Simulation summary

| formula | theory | remark | result |
|---|---|---|---|
| NiS(11-20) [R3m]/RbErS$_{2}$(10-14) [R-3m] stack | r2SCAN+rVV10 with HSE06 band edges | this method failed a lab check: a barrier's change between two metals on one substrate; 4f levels left out | n-type Schottky barrier height 2.35 eV; p-type Schottky barrier height 0.813 eV |
| V$_{2}$AlC(0001) [P6$_{3}$/mmc]/Cu$_{2}$CdSiTe$_{4}$(001) [I-42m] interface | r2SCAN+rVV10 | this method failed a lab check: work of separation | work of separation 2.59 J m⁻² |